Calculated properties

* alpha-quartz SiO₂, Al–H complex (Al_{Si}–Hᵢ), charge 0, C1 symmetry, local vibrational mode: the only one, mainly a stretch of O-H: HSE06 at r2SCAN's lattice harmonic frequency 3583 cm^-1
* H-saturated Si(100)-2×1 (two H per dimer, one on each Si), band of the bend of SiH bonded to three Si (2 modes per cell) at the reacting site after the step Si-H* + HfCp(NMe2)3 → Si-Hf(C5H5)(NMe2)2* + HNMe2, 1.2 nm² cell: r2SCAN+rVV10 (remark: the product may have lower forms) mean harmonic wavenumber weighted by IR intensity 632 cm^-1, harmonic wavenumber after deuteration (H → D) 465 cm^-1
* 4H-SiC (P63mc), C on Si's site next to interstitial C, 4H polytype, charge +2, Cs symmetry, local vibrational mode: the 4th highest of 5: r2SCAN (remark: may lie within the host's longitudinal optical band) harmonic frequency 1012 cm^-1, harmonic frequency with both ¹²C atoms of the defect replaced by ¹³C 1001 cm^-1
* hydroxylated α-Al₂O₃(0001) with a bridging OH density of 15.3 nm⁻², band of the O-H stretch of OH bonded to two Al (the lower in wavenumber of 2 such; one mode per cell) at the reacting site before the step O-H* + SiMe3(NMe2) → O-SiMe3* + HNMe2, 1.4 nm² cell: rev-vdW-DF2 (remark: such values missed their lab check in r2SCAN+rVV10) harmonic vibrational frequency 3672 cm^-1
* Ge, B substitutional (BGe), at the measured lattice, charge -1, Td symmetry, local vibrational mode: the only one, 3-fold degenerate: PBEsol harmonic wavenumber for a supercell of 64 lattice sites with single-k-point sampling 546 cm^-1
* monoclinic HfO2 (P21/c), C on O's site next to Sr on Hf's site, charge +2, at a 3-fold site of O, C1 symmetry, local vibrational mode: the highest of 3, mainly a stretch of O-C: r2SCAN (remark: its lab check passed, but had no case like this) harmonic frequency 1311 cm^-1, harmonic LVM frequency (defect carbon as ¹³C instead of ¹²C) 1280 cm^-1, harmonic frequency ω with an O atom 1.30 Å away from the defect's C labeled as ¹⁸O instead of ¹⁶O 1288 cm^-1
* (0001) face of beta-Si₃N₄ carrying 6.0 NH₂ sites and 6.0 NH sites per nm², band of the antisymmetric N-H stretch of weakly hydrogen-bonded NH2 bonded to Si (one mode per cell) at the reacting site after the step N-H* + SiMe2(NMe2)2 → N-SiMe2(NMe2)* + HNMe2, 1.5 nm² cell: r2SCAN+rVV10 (remark: such values missed their lab check in r2SCAN+rVV10; the product may have lower forms) harmonic vibrational frequency 3613 cm^-1, harmonic wavenumber after deuteration (H → D) 2663 cm^-1
* gaseous [(CuI)2]⁻, doublet, rearranged, anion of: copper monoiodide dimer: ωB97X-D3(BJ) harmonic frequency ω_1 (of 6 modes, lowest first) 44 cm^-1, harmonic frequency ω_2 (of 6 modes, lowest first) 64 cm^-1, harmonic frequency ω_3 (of 6 modes, lowest first) 99 cm^-1, harmonic frequency ω_4 (of 6 modes, lowest first) 120 cm^-1, harmonic frequency ω_5 (of 6 modes, lowest first) 164 cm^-1, harmonic frequency ω_6 (of 6 modes, lowest first) 284 cm^-1
* gaseous BCl(OH)⁻, singlet, in loosely held pieces, anion of: chloro(hydroxo)boron: ωB97X-D3(BJ) harmonic frequency ω_1 (of 6 modes, lowest first) 70 cm^-1, harmonic frequency ω_2 (of 6 modes, lowest first) 312 cm^-1, harmonic frequency ω_3 (of 6 modes, lowest first) 961 cm^-1, harmonic frequency ω_4 (of 6 modes, lowest first) 984 cm^-1, harmonic frequency ω_5 (of 6 modes, lowest first) 1428 cm^-1, harmonic frequency ω_6 (of 6 modes, lowest first) 1699 cm^-1
* beta-Ga₂O₃ (C2/m, No. 12), vacancy–H complex (v_{Ga}–Hᵢ), charge -2, at a 4-fold site of Ga, 4-fold site of Ga and a 4-fold site of Ga, C1 symmetry, local vibrational mode: the highest of 2, mainly a stretch of O-H: r2SCAN harmonic frequency 3619 cm^-1, wavenumber ν̃ in the harmonic approximation for ²H on the defect's H site 2634 cm^-1, harmonic frequency ω with an O atom 0.97 Å away from the defect's H labeled as ¹⁸O instead of ¹⁶O 3607 cm^-1
* monoclinic ZrO2 (P21/c), Si on Zr's site next to interstitial H, charge +1, C1 symmetry, local vibrational mode: the highest of 6, mainly a stretch of O-H: RPBE at r2SCAN's lattice (remark: rough, as the stretch pulls hard on its neighbours) harmonic frequency 3172 cm^-1
* InP, C–H complex (C_{P}–Hᵢ), charge 0, C3v symmetry, local vibrational mode: the 2nd highest of 4, a bend or wag of H across its bond to C, 2-fold degenerate: PBEsol at r2SCAN's lattice harmonic wavenumber for a supercell of 64 lattice sites with single-k-point sampling 681 cm^-1